Computed values

r²SCAN run on Ni at the metal/ceramic-type coincidence boundary joining Cu(111) to the Si-terminated (111) face of 3C-SiC, most stable site, one solute atom per 0.72 nm², matched at 13:9 surface cells, rotated by 13.9°, SiC strained by -1.4% and -1.4% (remark: an idealized interface, with no sites tried inside the SiC) finished: closest Ni-Si separation at the solute atom = 2.42 Å, closest Ni-C separation at the solute atom = 2.42 Å, closest Ni-Cu separation at the solute atom = 2.52 Å, Bader charge of the nickel solute = -0.07 e, Hirshfeld spin moment of the Ni solute = 0.00 μB, Voronoi atomic volume of segregated Ni = 12.2 Å3
r²SCAN run on Ni at the Mo(110)/β-Si3N4(0001) coincidence interface, most stable site, one solute atom per 1.05 nm², matched at 15:2 surface cells, rotated by 19.5°, Si3N4 strained by 3.6% and 1.5% (remark: an idealized interface, with no sites tried inside the Si3N4) finished: closest Ni-Si separation at the solute atom = 2.27 Å, closest Ni-Mo separation at the solute atom = 2.50 Å, Bader charge of the nickel solute = -0.68 e, Voronoi atomic volume of segregated Ni = 14.8 Å3